AlPd2Ga (space group Cmcm), on the lattice of MgPd2Ga by PBEsol => λe-ph 0.842, mean free path of electrons at 300 K 4.562 nm
Mo3W5 (space group C2) by r²SCAN => λe-ph 0.306, mean free path of electrons at 300 K 16.11 nm
Pd, +3.6% strain applied along the [110] axis by PBEsol => λe-ph 0.357, mean free path of electrons at 300 K 7.455 nm
V₃MoSi₂ (space group Fmm2), fixed Ta₃MoSi₂ cell by r²SCAN (remark: doubtful) => λe-ph 1.174, mean free path of electrons at 300 K 1.007 nm
Lu2AlSi2 (space group Immm), on the lattice of Hf2AlSi2 by r²SCAN => λe-ph 0.283, mean free path of electrons at 300 K 10.70 nm
Sc₂Si₃ (space group Fdd2) by PBEsol => λe-ph 0.356, mean free path of electrons at 300 K 5.463 nm
Ta2ZrN3 (space group Ima2), on the lattice of Ta2NbN3 by r²SCAN => λe-ph 0.306, mean free path of electrons at 300 K 8.565 nm
Ru2GaAl (space group Fm-3m), on the lattice of Co2GaAl by PBEsol => λe-ph 0.292, mean free path of electrons at 300 K 11.08 nm